First-principles data

The reaction AsH2C(CH3)3(g) → AsHC(CH3)3* + H* (dissociative adsorption) at the two atoms of one dimer (bare As and bare As) on clean GaAs(001)-β2(2×4) (the dimer is a top one, 2.55 nm² cell) was studied in RPBE//r²SCAN+rVV10 (remark: not checked against measurements; the adsorbed state is at another site), where its adsorption energy before reaction (negative if bound) equals -0.10 eV. Within RPBE//r²SCAN+rVV10, the etch step CH3F(g) → CH3 (on 1 Au) + F (on 2 Au) (CH3F breaking its C-F bond) on clean (111) surface of gold (1.16 nm² cell) (remark: not checked against measurements) is found to have an adsorption energy before reaction (negative if bound) of 0.16 eV and a reaction energy (from the separated reactants to the product) of 1.42 eV. Within HSE06-D3(BJ)//r²SCAN+rVV10, the etch step (*N)(*O)2SiF + HF(g) → (*O)2SiF2 + *NH (HF breaking the Si-N back bond, with a neighbouring group of the surface as the proton's relay) on amorphous Si2N2O with surface concentrations [NH2] = 1.7 nm⁻², [OH] = 3.4 nm⁻² and [NH] = 3.4 nm⁻² (at the Si that starts bonded to F at 1.59, O at 1.62, O at 1.62 and N at 1.70 Å, whose 1.70 Å bond breaks, 1.18 nm² cell) (remark: not checked against measurements; one patch of a glass that a learned potential made; one site of one small amorphous model; the surface is metastable, as it has a lower form) is found to have an adsorption energy before reaction (negative if bound) of -0.76 eV. Within r²SCAN+rVV10, the etch step *TiF + HCl(g) → *TiF-Cl + H (on 1 O), where Cl is shared with Ti (HCl splitting its H-Cl bond) on fluorinated anatase TiO2(101) (5.2 terminal F nm⁻², 5.2 bridging F nm⁻²) (at a site with one Ti that starts bonded to O at 1.86, O at 1.93, O at 1.93, O at 1.96, O at 2.00 and F at 1.98 Å, 1.16 nm² cell) (remark: not checked against measurements) is found to have an adsorption energy before reaction (negative if bound) of -0.22 eV and a reaction energy (from the separated reactants to the product) of 1.03 eV. The ligand transfer F* + CCl4 → Cl* + CFCl3, which hands Cl to a top Al atom (originally bonded to 2 O and 2 F) on fluorinated α-Al2O3(0001), with 10.2 F per nm² (1.37 nm² cell) was studied in rev-vdW-DF2//r²SCAN+rVV10 (remark: not checked against measurements; the starting site has a lower form), where its adsorption energy before reaction (negative if bound) equals -0.28 eV, its reaction energy (from the separated reactants to the separated products) equals 0.04 eV, its reaction energy (from the separated reactants to the adsorbed products, before desorption) equals -0.20 eV and its desorption energy of the gaseous product equals 0.24 eV. Within r²SCAN+rVV10, the ligand transfer F* + SiHCl(CH3)2 → H* + SiFCl(CH3)2, which hands H to a top Al atom (originally bonded to 4 F and 2 O) on amorphous AlOF (1.39 nm² cell) (remark: not checked against measurements; one site of one small amorphous model; the starting site has a lower form) is found to have an adsorption energy before reaction (negative if bound) of -0.88 eV, a reaction energy (from the separated reactants to the separated products) of 0.55 eV and a reaction energy (from the separated reactants to the adsorbed products, before desorption) of 0.63 eV. Within rev-vdW-DF2//r²SCAN+rVV10, the reaction GeH3SiH3(g) + H* → GeH3* + SiH4(g) (exchange with a surface group; the two bonds swap partners) at a surface Sn atom next to Ge on H-covered Ge(001)-2×1 (2.56 nm² cell) (remark: not checked against measurements) is found to have an adsorption energy before reaction (negative if bound) of -0.31 eV and a reaction energy (from the separated reactants to the separated products, at the best site found) of -0.55 eV. Within rev-vdW-DF2//r²SCAN+rVV10, the reaction O-H* + TiCl4 → O-TiCl3* + HCl (first ligand exchange) on hydroxylated monoclinic ZrO2(-111), with 2.3 terminal OH, 2.3 bridging OH and 2.3 H2O per nm² (1.33 nm² cell) (remark: not checked against measurements; includes a rearrangement of the surface; other bonds change too) is found to have an adsorption energy before reaction (negative if bound) of -1.77 eV. The reaction B-N-H* + BCl3 → B-N-BCl2* + HCl (next cycle's ligand exchange; following N-H* + BCl3 → N-BCl2* + HCl and then N-BCl2* + NH3 → N-BCl(NH2)* + HCl and then N-BCl(NH2)* + NH3 → N-B(NH2)2* + HCl; the grafted B is bonded to one NH of the surface) on β-Si3N4(0001) slab with 6.0 NH2 and 6.0 NH surface sites per nm² (1.50 nm² cell) was studied in rev-vdW-DF2//r²SCAN+rVV10 (remark: not checked against measurements), where its adsorption energy before reaction (negative if bound) equals -1.50 eV, its reaction energy (from the separated reactants to the separated products) equals -0.66 eV, its reaction energy (from the separated reactants to the adsorbed products, before desorption) equals -1.43 eV and its desorption energy of the gaseous product equals 0.77 eV. Within HSE06-D3(BJ)//r²SCAN+rVV10, the reaction NH3(g) + C2H5* → NH2* + C2H6(g) (exchange with a surface group; the molecule's H atom bonds to the surface group's C atom, and the rest of the molecule stays on the surface) at a surface In atom on otherwise bare InN(11-20) (a neighbouring N bears H, 1.40 nm² cell) (remark: not checked against measurements) is found to have an adsorption energy before reaction (negative if bound) of -1.65 eV, a reaction energy (from the separated reactants to the separated products) of 0.25 eV, a reaction energy (from the separated reactants to the separated products, at the best site found) of -0.32 eV, a reaction energy (from the separated reactants to the adsorbed products, before desorption) of -0.25 eV and a desorption energy of the gaseous product of 0.50 eV. The etch step (*Si)2(*SiCl)SiCl + HCl(g) → (*Si)(*SiCl)SiCl2 + *SiH (HCl breaking the Si-Si back bond; doped with P; P in place of a subsurface Si, two bonds from the site) on Cl-terminated Si(100)-(2×1) (one Cl per dimer atom) (1.18 nm² cell) was studied in RPBE//r²SCAN+rVV10 (remark: not checked against measurements; a state is metallic, and so sensitive to the k-mesh), where its adsorption energy before reaction (negative if bound) equals 0.06 eV and its reaction energy (from the separated reactants to the product, at the best site found) equals 0.90 eV. Within r²SCAN+rVV10, the reaction O-H* + GeF4 → O-GeF3* + HF (first ligand exchange) on α-cristobalite SiO2(101) with a single-silanol surface concentration of 4.9 × 10¹⁴ cm⁻² (1.63 nm² cell) (remark: not checked against measurements) is found to have an adsorption energy before reaction (negative if bound) of -0.74 eV and a reaction energy (from the separated reactants to the separated products) of -0.17 eV. The reaction OH* + MeOH → OMe* + H2O (surface group's replacement) on hydroxylated Y2O3(111) surface of the bixbyite phase, with 3.1 bridging OH per nm² (1.94 nm² cell) was studied in r²SCAN+rVV10 (remark: not checked against measurements), where its adsorption energy before reaction (negative if bound) equals -1.15 eV. The ligand transfer F* + SiCl4 → Cl* + SiFCl3, which hands Cl to a top Ga atom (originally bonded to 5 F) on non-crystalline GaF3 (1.39 nm² cell) was studied in HSE06-D3(BJ)//r²SCAN+rVV10 (remark: not checked against measurements; one site of one small amorphous model), where its adsorption energy before reaction (negative if bound) equals -0.58 eV, its reaction energy (from the separated reactants to the separated products) equals -0.89 eV, its reaction energy (from the separated reactants to the adsorbed products, before desorption) equals -1.36 eV and its desorption energy of the gaseous product equals 0.47 eV. The etch step (*Ge)2(*GeBr)GeBr + MeOH(g) → (*Ge)2(*GeBr)Ge(OCH3) + HBr(g) (MeOH replacing Br) on Ge(100)-(2×1), with one Br on each dimer atom (1.28 nm² cell) was studied in HSE06-D3(BJ)//r²SCAN+rVV10 with a CCSD(T) cluster correction (remark: not checked against measurements), where its adsorption energy before reaction (negative if bound) equals -0.21 eV, its reaction energy (from the separated reactants to the separated products) equals 0.67 eV, its reaction energy (from the separated reactants to the adsorbed products, before desorption) equals 0.41 eV and its desorption energy of the gaseous product equals 0.26 eV. The ligand transfer O* + MoF6 → O-MoF5* + F*, which hands F to a top Sn atom (originally bonded to 5 O) on adsorbate-free rutile-type SnO2(110) (1.29 nm² cell) was studied in ωB97M-V//r²SCAN+rVV10 (remark: not checked against measurements; sensitive to the slab's thickness), where its adsorption energy before reaction (negative if bound) equals -1.74 eV, its reaction energy (from the separated reactants to the product) equals -2.10 eV and its reaction energy (from the separated reactants to the product, at the best site found) equals -2.54 eV. The reaction O-H* + AlEt3 → O-AlEt2* + C2H6 (first ligand exchange) on hydroxylated hexagonal La2O3(0001) at a coverage of 10.0 OH per nm² (1.20 nm² cell) was studied in r²SCAN+rVV10 (remark: not checked against measurements), where its adsorption energy before reaction (negative if bound) equals -2.46 eV, its reaction energy (from the separated reactants to the separated products) equals -3.46 eV, its reaction energy (from the separated reactants to the separated products, at the best site found) equals -3.55 eV, its reaction energy (from the separated reactants to the adsorbed products, before desorption) equals -3.80 eV and its desorption energy of the gaseous product equals 0.34 eV. Within rev-vdW-DF2//r²SCAN+rVV10, the ligand transfer F* + AlCl2(CH3) → Cl* + AlFCl(CH3), which hands Cl to a top Mg atom (originally bonded to 5 F) on (110)-oriented MgF2 surface (1.58 nm² cell) (remark: not checked against measurements) is found to have an adsorption energy before reaction (negative if bound) of -1.93 eV. Within r²SCAN+rVV10, the ligand transfer F* + SiCl4 → Cl* + SiFCl3, which hands Cl to a top Zr atom (originally bonded to 6 F; already with 2 Cl in place of as many F) on β-ZrF4(100) slab (1.54 nm² cell) (remark: not checked against measurements) is found to have an adsorption energy before reaction (negative if bound) of -0.56 eV and a reaction energy (from the separated reactants to the adsorbed products, before desorption) of 0.21 eV. Within rev-vdW-DF2//r²SCAN+rVV10, the reaction N2H4 → NHNH2* + H* (dissociative adsorption) on pristine Cu(110) surface (1.08 nm² cell) (remark: not checked against measurements) is found to have an adsorption energy before reaction (negative if bound) of -1.23 eV, a reaction energy (from the separated reactants to the product) of -0.65 eV and a reaction energy (from the separated reactants to the product, at the best site found) of -0.89 eV. Within rev-vdW-DF2//r²SCAN+rVV10, the reaction O-H* + SiH2I2 → O-SiH2I* + HI (first ligand exchange) on OH-terminated amorphous InGaZnO4 (6.9 OH nm⁻²) (1.16 nm² cell) (remark: not checked against measurements; one patch of a glass that a learned potential made) is found to have an adsorption energy before reaction (negative if bound) of -0.97 eV, a reaction energy (from the separated reactants to the separated products) of -0.69 eV, a reaction energy (from the separated reactants to the adsorbed products, before desorption) of -1.14 eV and a desorption energy of the gaseous product of 0.45 eV. Within HSE06-D3(BJ)//r²SCAN+rVV10, the etch step *AlF + HCl(g) → *AlF-Cl + H (on 1 N), where Cl is shared with Al (HCl splitting its H-Cl bond) on AlN(0001), with three F for every four top Al atoms (at a site with one Al that starts bonded to F at 1.67, N at 1.91, N at 1.93 and N at 1.93 Å, 1.00 nm² cell) (remark: not checked against measurements; the polar slab has an unscreened field) is found to have an adsorption energy before reaction (negative if bound) of -1.20 eV. Within RPBE//r²SCAN+rVV10, the reaction O-H* + ZnEt2 → O-ZnEt* + C2H6 (first ligand exchange) on TiN(111) with a complete O monolayer in place of the next N and H on 33% of the O sites (0.93 nm² cell) (remark: not checked against measurements) is found to have an adsorption energy before reaction (negative if bound) of 0.35 eV, a reaction energy (from the separated reactants to the separated products) of -1.11 eV, a reaction energy (from the separated reactants to the separated products, at the best site found) of -1.11 eV, a reaction energy (from the separated reactants to the adsorbed products, before desorption) of -0.94 eV and a desorption energy of the gaseous product of -0.17 eV. Within RPBE//r²SCAN+rVV10, the reaction AsH3(g) + Cl* → AsH2* + HCl(g) (exchange with a surface group; the molecule's H atom bonds to the surface group's Cl atom, and the rest of the molecule stays on the surface) at a surface In atom on otherwise bare InAs(110) (a neighbouring As bears H, 1.57 nm² cell) (remark: not checked against measurements) is found to have an adsorption energy before reaction (negative if bound) of -0.07 eV and a reaction energy (from the separated reactants to the separated products) of 0.80 eV.